Simulation summary

- MnAgAl2 [P4/mmm]: GGA-PBEsol bulk modulus K 124 GPa
- Mn<sub>4</sub>Co<sub>5</sub>Ni [P4/mmm, tetragonal]: GGA-PBEsol stiffness matrix element C13 152.1 GPa, stiffness matrix element C33 222.1 GPa, stiffness matrix element C44 141.9 GPa, largest local magnetic moment (spin contribution) 2.712 μ_B, Voigt-Reuss-Hill Poisson ratio ν<sub>VRH</sub> 0.292
- Cd<sub>2</sub>Zn<sub>4</sub>S<sub>3</sub>Se<sub>3</sub> [Pmm2, orthorhombic]: HSE theoretical max. energy gap near E<sub>F</sub> 2.105 eV, theoretical E<sub>gap</sub> (HOMO-LUMO) 2.105 eV
- Ru<sub>5</sub>Co<sub>3</sub>(11-20) surface [P3m1, trigonal], film thickness 6.6 Å: GGA-PBEsol magnetic moment 0.63 Bohr magnetons per atom